ScF⁺ + F + 2e⁻ channel in electron ionization of gaseous ScF₂ / r²SCAN-D4//ωB97X-D3(BJ) (remark: not checked against measurements) / thermodynamic threshold (T = 0 K) 13.07 eV
gas-phase ion-pair formation e⁻ + Ir(allyl)(CO)2 → Ir(allyl)(CO)⁻ + CO⁺ + e⁻ / r²SCAN-D4//ωB97X-D3(BJ) (remark: not checked against measurements) / thermodynamic threshold (T = 0 K) 15.28 eV
gas-phase ion-pair formation e⁻ + MoF5(NHMe) → MoF5⁻ + NHMe⁺ (rearranged) + e⁻ / ωB97M-V//ωB97X-D3(BJ) (remark: not checked against measurements; far from the other functionals) / thermodynamic threshold (T = 0 K) 4.57 eV
gas-phase dissociative ionization e⁻ + Ru(MeCp)H → RuH + MeCp⁺ + 2 e⁻ / ωB97M-V//ωB97X-D3(BJ) (remark: not checked against measurements; a ground state's spin is unsure) / thermodynamic threshold (T = 0 K) 11.72 eV
the gas-phase dissociative electron attachment e⁻ + BMe2(NHtBu) → BMe2 + NHtBu⁻ / PBE0-D3(BJ)//ωB97X-D3(BJ) (remark: not checked against measurements) / thermodynamic threshold (T = 0 K) 4.72 eV
gas-phase ion-pair formation e⁻ + V(OiPr)3 → V(OiPr)2⁻ + OiPr⁺ (rearranged) + e⁻ / ωB97M-V//ωB97X-D3(BJ) (remark: not checked against measurements) / thermodynamic threshold (T = 0 K) 8.63 eV
gas-phase dissociative electron attachment e⁻ + n-C3F7OCF=CF2 → CF3CF2CFOCFCF2⁻ + F, parent molecule: perfluoro(propyl vinyl ether) / PBE0-D3(BJ)//ωB97X-D3(BJ) (remark: not checked against measurements) / thermodynamic threshold (T = 0 K) 2.81 eV
PCl₂⁻ formation by electron attachment to gas-phase PCl₂Br with loss of a neutral bromine atom / CCSD(T)//ωB97X-D3(BJ) (remark: not checked against measurements) / thermodynamic threshold (T = 0 K) 0.92 eV
gas-phase dissociative ionization e⁻ + Fe(chd)(CO)2 → Fe(CO)2⁺ + chd + 2 e⁻, chd: 1,3-cyclohexadiene / B2GP-PLYP-D3(BJ)//ωB97X-D3(BJ) (remark: not checked against measurements; a ground state's spin is unsure) / thermodynamic threshold (T = 0 K) 9.33 eV
ionizing collision of an electron with a free CH₂FCN molecule producing CH₂FC + N⁺ + 2e, parent molecule: fluoroacetonitrile / PBE0-D3(BJ)//ωB97X-D3(BJ) / thermodynamic threshold (T = 0 K) 23.58 eV
electron-impact cracking of PO(OH)₂ gas to PO(OH)⁺ + OH + 2e⁻ / r²SCAN-D4//ωB97X-D3(BJ) (remark: not checked against measurements) / thermodynamic threshold (T = 0 K) 13.24 eV
reaction WHCl₃(g) + e⁻ → WCl₃⁺(g) + H⁻(g) + e⁻ / ωB97M-V//ωB97X-D3(BJ) (remark: not checked against measurements; a ground state's spin is unsure) / thermodynamic threshold (T = 0 K) 10.37 eV
the gas-phase ion-pair formation e⁻ + AlMe2(OAc) → AlMe(OAc)⁺ + CH3⁻ + e⁻ / ωB97M-V//ωB97X-D3(BJ) (remark: not checked against measurements) / thermodynamic threshold (T = 0 K) 9.58 eV
SiFBrI⁻ formation by electron attachment to gas-phase SiF₂BrI with loss of a neutral fluorine atom / ωB97M-V//ωB97X-D3(BJ) (remark: not checked against measurements) / thermodynamic threshold (T = 0 K) 3.39 eV
reaction HfH₂F₂(g) + e⁻ → HfH₂F⁺(g) + F⁻(g) + e⁻ / r²SCAN-D4//ωB97X-D3(BJ) (remark: not checked against measurements) / thermodynamic threshold (T = 0 K) 11.47 eV
gas-phase dissociative electron attachment e⁻ + ZrCl(OMe)3 → ZrCl(OMe)2⁻ + OCH3 / r²SCAN-D4//ωB97X-D3(BJ) (remark: not checked against measurements) / thermodynamic threshold (T = 0 K) 4.25 eV
electron-impact cracking of WCl₂(NH₂) gas to WCl₂⁺ + NH₂ + 2e⁻ / B2GP-PLYP-D3(BJ)//ωB97X-D3(BJ) (remark: not checked against measurements) / thermodynamic threshold (T = 0 K) 12.26 eV
the gas-phase dissociative electron attachment e⁻ + Zn(SH)2 → Zn(SH) + SH⁻ / B2GP-PLYP-D3(BJ)//ωB97X-D3(BJ) (remark: not checked against measurements) / thermodynamic threshold (T = 0 K) 1.34 eV
gas-phase dissociative ionization e⁻ + MoOCl(OtBu) → MoCl(OtBu)⁺ + O + 2 e⁻ / ωB97M-V//ωB97X-D3(BJ) (remark: not checked against measurements) / thermodynamic threshold (T = 0 K) 13.79 eV
gas-phase ion-pair formation e⁻ + La(tBu)Cl2 → La(tBu)Cl⁺ (rearranged) + Cl⁻ + e⁻ / ωB97M-V//ωB97X-D3(BJ) (remark: not checked against measurements) / thermodynamic threshold (T = 0 K) 6.87 eV
reaction OsO₃F(g) + e⁻ → OsO₂F⁺(g) + O⁻(g) + e⁻ / PBE0-D3(BJ)//ωB97X-D3(BJ) (remark: not checked against measurements) / thermodynamic threshold (T = 0 K) 12.74 eV
gas-phase dissociative electron attachment e⁻ + IrCp(C2Me2) → Ir(C2Me2)⁻ + Cp, C2Me2: 2-butyne / r²SCAN-D4//ωB97X-D3(BJ) (remark: not checked against measurements; a ground state's spin is unsure) / thermodynamic threshold (T = 0 K) 4.04 eV
gas-phase dissociative ionization e⁻ + TeEtCl → TeCl⁺ + C2H5 + 2 e⁻ / CCSD(T)//ωB97X-D3(BJ) (remark: not checked against measurements) / thermodynamic threshold (T = 0 K) 11.03 eV
gas-phase ion-pair formation e⁻ + AlH2(NMe3) → AlH2⁻ + NMe3⁺ + e⁻ / B2GP-PLYP-D3(BJ)//ωB97X-D3(BJ) (remark: not checked against measurements) / thermodynamic threshold (T = 0 K) 7.96 eV